{"formula": "NaFeS2O8", "sg": "C2/m", "case": "neutral S vacancy, 36-atom cell, from the pure elements", "xc": "r2SCAN+rVV10", "remark": "not the ground state", "formation energy [eV]": 8.78}